| Crystal | Space group | Functional | Width of the photon-energy range with hyperbolic dispersion [eV] | Average interband ε₂ between 800 and 2500 nm |
|---|---|---|---|---|
| ZrTiRh4Zn2 | P4/mmm | r2SCAN | 0.00 | 46 |
| CaPd$_2$AsP | No. 139 | r2SCAN | 0.00 | 39 |
| TiNb$_2$Mn intermetallic | No. 139 | r2SCAN | 0.00 | 47 |
| Ca$_2$PdPt$_3$ intermetallic | No. 166 | r2SCAN | 0.00 | 33 |
| YNiAl4 | Pmma | r2SCAN | 0.00 | 33 |
| calcium copper selenide CaCu$_3$Se$_3$ | No. 148 | r2SCAN | 0.28 | 6.2 |
| Cu$_4$Zn$_5$ intermetallic | No. 139 | r2SCAN | 0.00 | 6.8 |
| ScZrZn$_4$ intermetallic | No. 71 | r2SCAN | 0.00 | 29 |